Simulation summary

[r²SCAN] Cu3SeBr2 (Imm2, no. 44): net spin moment = 0.0 μB per atom
[HSE06] K2GaAlTeSe3 (Cmmm, no. 65): net spin moment = 0.0 μB per atom
[r²SCAN+U+rVV10] Cu2HgO4 (I41/a, no. 88): net spin moment = 0.0 μB per atom
[r²SCAN+U] Fe12(BO3)(CO3)11 (P1, no. 1): net spin moment = 0.0 μB per atom
[r²SCAN] Sc4Ti9C11 (C2/m): net spin moment = 0.0 μB per atom
[r²SCAN] Y4GeTe3 (Cmmm, no. 65): net spin moment = 0.0 μB per atom
[r²SCAN] OsPt3Si2 (P-4m2, no. 115): net spin moment = 0.0 μB per atom
[r²SCAN] BaNi5Ga3 (P4/mbm, no. 127): net spin moment = 0.0 μB per atom
[r²SCAN] LaScN2 (R-3m, no. 166): net spin moment = 0.0 μB per atom
[r²SCAN+rVV10] SrY2Al2O7 (I4/mmm, no. 139): net spin moment = 0.0 μB per atom
[r²SCAN] CuNi2Se6 (P21/c, no. 14): net spin moment = 0.0 μB per atom
[r²SCAN] Zn7Ga2Ge3O16 (P2): net spin moment = 0.0 μB per atom
[r²SCAN] Ba3MnTa2O9 (P-3m1, no. 164): net spin moment = 0.0 μB per atom
[r²SCAN] CePt8 (P-31m, no. 162): net spin moment = 0.0 μB per atom
[r²SCAN] Ir7Zn4Ge6 (Im-3m, no. 229): net spin moment = 0.0 μB per atom
[PBEsol] RbSc8Cl8 (R-3m, no. 166) (remark: the magnetic order is undecided): net spin moment = 0.3 μB per atom
[r²SCAN] GdCu8Mg3InSi3Te4Se12 (Pm, no. 6) (remark: the magnetic order is undecided): net spin moment = 0.2 μB per atom
[r²SCAN] Mn3N (P4/nmm, no. 129): net spin moment = 0.0 μB per atom
[r²SCAN+rVV10] CaSnSe2 (I41/amd, no. 141): net spin moment = 0.0 μB per atom
[r²SCAN+rVV10] Li2Ba2AgAsTe2 (P63/mmc): net spin moment = 0.0 μB per atom
[r²SCAN] LiZnSi (P-6m2, no. 187): net spin moment = 0.0 μB per atom
[r²SCAN] Co3Ni2Ga4Ge2 (Immm, no. 71): net spin moment = 0.0 μB per atom
[PBEsol] Ta2O5 (C2/m, no. 12): net spin moment = 0.0 μB per atom
[r²SCAN+rVV10] ZnBe3Se4 (I-42m, no. 121): net spin moment = 0.0 μB per atom